DFT results

We ran HSE06 on BaSn7S8 [Cm] and found that its calculated energy gap is 1.3 eV.
We ran r2SCAN+rVV10 on Ir2Se4Zn(111) surface [Fd-3m] and found that its surface energy per unit area is 1.1 J/m².
We ran r2SCAN+U on Pb2FeNbO6 [I4mm] and found that its atomic volume is 14 Å³/atom.
We ran r2SCAN on Co3Ge3Mn2V [Ima2] and found that its modulus of rigidity (G) is 71 GPa and its modulus of elasticity is 182 GPa.
We ran r2SCAN on AlScSi [Cmcm] and found that its density ρ is 3.23 g/cm³, its energy above the lowest-energy combination of other phases is 10 meV per atom, its atomisation energy per atom is 4.71 eV per atom and its total density of states (TDOS) at EF is 0.30 per eV per atom.
We ran r2SCAN+rVV10 on I4Sb [P-43m] and found that its net magnetic moment μ is 0.0 μB/atom.
When H3Hf3N [R3m] is calculated with r2SCAN, the calculated energy gap is 0.0 eV.
We ran PBE0 on CsErO2 [I-42d] and found that its static dielectric constant ε0 is 10.
We ran HSE06 on MoN4Sc3 [P2/c] and found that its calculated lowest direct bandgap is 1.46 eV.
When TlSbO2 [Pbcm] (gap: HSE06) is calculated with r2SCAN with the gap of HSE06, with independent particles, the film thickness required to reach an optical density of 3 at 193 nm is 84 nm, the film refractive index at 193 nm is 1.72 and the Im(ñ) of the film at 193 nm is 1.28.
We ran r2SCAN on O6SbScSn [P42nm] and found that its modulus of rigidity (G) is 101 GPa and its modulus of elasticity is 259 GPa.
We ran r2SCAN on NO3TaTi [P21] and found that its B0 is 246 GPa.
We ran r2SCAN on Ge7O16Ti [Cmmm] and found that its net magnetic moment μ is 0.0 μB/atom.
We ran r2SCAN on Cl4Cu2In5O4 [Pmmn] and found that its reflectivity difference ΔR between polarisations at λ = 555 nm is 23 points.
When B4TiW [Immm] is calculated with r2SCAN, the modulus of rigidity (G) is 227 GPa and the modulus of elasticity is 545 GPa.
When Cs2Ge2Te5(100) surface [C2/c] is calculated with r2SCAN+rVV10, the ionisation energy is 4.9 eV.
We ran r2SCAN+rVV10 on C2CuN3 [Cmcm] and found that its atomic volume is 13 Å³/atom.
When Sc2GaSi [Amm2] is calculated with r2SCAN, the enthalpy of formation is -0.8 eV per atom.
We ran r2SCAN on AuBiInPt [Pmm2] and found that its net magnetic moment μ is 0.0 μB/atom.
We ran r2SCAN on Ge4LaO12Sr3 [Im-3m] and found that its net magnetic moment μ is 0.0 μB/atom.
When β-BiI [C2/m] is calculated with r2SCAN+rVV10, the modulus of rigidity (G) is 7 GPa and the modulus of elasticity is 18 GPa.
When MoO3 [R3c] is calculated with r2SCAN+U, the B0 is 35 GPa.
We ran r2SCAN on Na4OPd2 [Pmma] and found that its density ρ is 4.36 g/cm³, its energy above the lowest-energy combination of other phases is 172 meV per atom, its atomisation energy per atom is 2.68 eV per atom and its total density of states (TDOS) at EF is 0.31 per eV per atom.
We ran r2SCAN on O7Si2W [Pa-3] and found that its B0 is 145 GPa.
When Pd4SeW5 [P4/mmm] is calculated with r2SCAN, the density ρ is 15.13 g/cm³, the energy above the lowest-energy combination of other phases is 181 meV per atom, the atomisation energy per atom is 5.84 eV per atom and the total density of states (TDOS) at EF is 0.52 per eV per atom.
We ran r2SCAN+U on B7INi3O13 [R3c] and found that its net magnetic moment μ is 0.0 μB/atom.
When CoGaAl [Pnma] is calculated with r2SCAN, the modulus of rigidity (G) is 69 GPa and the modulus of elasticity is 172 GPa.
We ran r2SCAN on AlBe2LiS4 [P21/c] and found that its B0 is 70 GPa.
When Ba2Y9P8 [R-3m] is calculated with r2SCAN+rVV10, the density ρ is 4.31 g/cm³, the energy above the lowest-energy combination of other phases is 30 meV per atom, the atomisation energy per atom is 5.35 eV per atom and the total density of states (TDOS) at EF is 0.31 per eV per atom.
We ran r2SCAN+rVV10 on Cu2Na2SSe [Pmmn] and found that its modulus of rigidity (G) is 27 GPa and its modulus of elasticity is 70 GPa.
When Cu6KNaS4 [R-3m] is calculated with r2SCAN, the optical dielectric constant calculated with r2SCAN is 6.09.
When Mg2O16Zr7 [P-1] is calculated with r2SCAN, the net magnetic moment μ is 0.0 μB/atom.